DFT results

chlorine at the coincidence-lattice interface of copper (111) with the nitrogen-terminated (0001) face of WC-type TaN, A = 0.66 nm² per solute, coincidence lattice of 4:3 surface meshes, azimuthal rotation 30°, TaN strained by -0.6% and -0.6%; PBEsol (remark: not checked against measurements; an idealized interface, with no sites tried inside the TaN); solute binding energy at the most stable site relative to a substitutional site in bulk Cu, negative if bound -0.21 eV
In single atom + 2 V_Se2 (adjacent columns) in free-standing 1H-WSe2 monolayer, as-landed position, N_sheet = 77 with PBC; r2SCAN+rVV10; E_HOMO vs. vacuum level on the side with the atom -5.03 eV; lowest unoccupied molecular orbital (LUMO) energy with respect to the vacuum on the atom's side of the sheet -4.54 eV
bare NiAl(110), F atom (in F5W; bonded to W, and to Al of the surface; F-W 2.07 Å, F-surface Al 1.87 Å; one of 2 alike) of reacted WF6 (split into F5W (on Al and Ni) and F (on Al)), coverage 1.08 per nm²; r2SCAN on r2SCAN+rVV10 geometries (remark: other products may be lower); ground-state partial charge on F from Bader analysis -0.81 e; Q_Bader of F (final state, incl. core-hole charge) -0.09 e; screening electrons gained by the adsorbate with the core hole (Bader count, which overstates charge transfer) 0.59
near-interfacial H_i defect in an a-HfO2/a-SiO2 stack, z = 4.0 Å into a-SiO2 (z = 0 at interface 2), nearest bonded atoms 1 O at q = +1 and 1 Si at q = -1; HSE06 (remark: one site in one model; includes a wider rearrangement of the stack; its depth differs with its charge; this method missed its lab check); +1/-1 trap level above the valence band edge of amorphous HfO2 3.86 eV; energy from the +1/-1 transition level up to the amorphous HfO2 CBM 1.69 eV; +1/-1 trap level above the valence band edge of amorphous SiO2 4.38 eV; energy from the +1/-1 transition level up to the amorphous SiO2 CBM 3.09 eV
solid Al(C4H14BN2)2H (C4H14BN2 has SMILES CN(C)[BH2-]N(C)C), molecular crystal, space group Pnn2, 2 formula units per primitive cell, an ordered model of a disordered crystal; r2SCAN-D4//rev-vdW-DF2 (remark: the same calculation in rev-vdW-DF2 missed its lab check on differences between like compounds); E_sub (no ZPE or thermal corrections) 96.0 kJ/mol; solid-to-gas enthalpy change at 298 K 92.5 kJ/mol; D4 dispersion correction to the static sublimation energy 57.4 kJ/mol
vanadium–zirconium neutral-atom pair in isolation, pair energy minus the sum of the isolated-atom energies, lowest state found; scalar-relativistic Hartree-Fock (remark: not checked against measurements); pair interaction energy at an interatomic distance of 1.2 Å 46.87 eV; pair interaction energy at an interatomic distance of 1.3 Å 30.28 eV; pair interaction energy at an interatomic distance of 1.4 Å 19.66 eV; pair interaction energy at an interatomic distance of 1.5 Å 13.15 eV; pair interaction energy at an interatomic distance of 1.6 Å 9.082 eV; pair interaction energy at an interatomic distance of 1.8 Å 4.653 eV
the reaction SiF2I* → SiFI* + F* on Si-terminated tetragonal WSi2(112); harmonic transition-state theory on rev-vdW-DF2 (remark: this method missed its lab check on barriers); log10(k_f/s⁻¹) at 200 °C 8.5; log10(k_f/s⁻¹) at 300 °C 9.1; log10(k_f/s⁻¹) at 400 °C 9.5; 300 °C reverse rate constant per site at unit coverages, log10(k/s⁻¹) 6.8
GaN (gallium nitride), substitutional B on the Ga site, charge 0, C3v symmetry, local vibrational mode: the 2nd highest of 4, degenerate; r2SCAN (remark: may lie within the host's longitudinal optical band); KE(defect B)/KE(mode) 0.34; mode kinetic energy fraction on N at 1.66 Å from the defect B atom (higher value of 2 such neighbors) 0.12; proportion of the vibrational mode's kinetic energy carried by an N neighbour 1.66 Å away from the B of the defect (lesser share of 2 such neighbours) 0.12; mode kinetic energy fraction on N at 1.68 Å from the defect's B 0.09; tilt of the defect B atom's oscillation direction away from the c-axis 54 °